{"compound": "In4S2TeSe3", "space_group": "P1", "method": "DFT (PBEsol)", "remark": "doubtful", "directional harmonic mean hole mass ⟨1/mh*⟩⁻¹ [m_e]": 0.346}